| Compound | Symmetry | Theory | Calculated band gap [eV] |
|---|---|---|---|
| CdZnSi2Sb2P2 | C2 | r2SCAN meta-GGA | 0.68 |